DFT (r2SCAN) predicts that GaAl₃As₃Sb [P3m1] has an orientationally averaged effective hole mass (harmonic average) of 0.262 m0.
DFT (r2SCAN) gives Li₁₀CuAgO₈ [C2/m] (remark: doubtful: two programs disagree under PBEsol) an orientationally averaged effective hole mass (harmonic average) of 4.270 m0.
SG4 gives Cs₇NaTe₈ [Cm] an orientationally averaged effective hole mass (harmonic average) of 0.576 m0 and an energy of mixing ΔE_mix (reference states: NaTe and CsTe, both in space group Pbam) of 17.93 meV atom⁻¹.
r²SCAN+rVV10 gives MnPbTeO₆ [P312] (remark: not the ground state) an orientationally averaged effective hole mass (harmonic average) of 0.576 m0 and a maximum atom-resolved spin moment of 2.616 μ_B.
r²SCAN+D3(BJ)-ATM predicts that MgZn3Ga2P2N8 [P1] has an orientationally averaged effective hole mass (harmonic average) of 1.060 m0, a frequency of the highest optical mode at Γ in the computed cell of 933.4 cm⁻¹ and an energy of mixing ΔE_mix (reference states: Mg₂GaPN₄ and Zn₂GaPN₄, both in space group Pmn21) of -2.054 meV atom⁻¹.
rVV10 predicts that Sr₂Pb₄I₅Br₇ [Pm] (remark: doubtful) has an orientationally averaged effective hole mass (harmonic average) of 1.059 m0.
LAK predicts that SrNb2O6 [C2/m] (remark: doubtful) has an orientationally averaged effective hole mass (harmonic average) of 1.391 m0.
GFN1-xTB (tight binding) gives HfSi₃Ge₃C₇ [Cm] (remark: doubtful) an orientationally averaged effective hole mass (harmonic average) of 4.492 m0.
WC gives YScIn2N4 [I-4m2] (remark: doubtful) an orientationally averaged effective hole mass (harmonic average) of 0.816 m0.
DFT (r2SCAN) gives CsLaSnF₆ [P321] (remark: doubtful) an orientationally averaged effective hole mass (harmonic average) of 3.003 m0.
r²SCAN-L predicts that CsK₂InBr₄ [I4/mmm] has an orientationally averaged effective hole mass (harmonic average) of 0.535 m0.
PBEsol+D3(BJ) predicts that Sr₈Bi₃SbO₂ [Amm2] has an orientationally averaged effective hole mass (harmonic average) of 0.189 m0.
r²SCAN+D3(BJ) predicts that Hf₂TiSnS₈ [P2/m] has an orientationally averaged effective hole mass (harmonic average) of 0.855 m0.
r²SCAN+rVV10 predicts that a two-dimensional structure of ZrSn₂S₄Se₂ [C2/m] (1-layer-thick film) has an orientationally averaged effective hole mass (harmonic average) of 0.467 m0.
DFT-LDA predicts that Li₂HfBr₆ [P-31m] (remark: doubtful) has an orientationally averaged effective hole mass (harmonic average) of 0.991 m0.
r²SCAN+D4+SOC gives CsLiCu₂Br₄ [I222] an orientationally averaged effective hole mass (harmonic average) of 1.953 m0.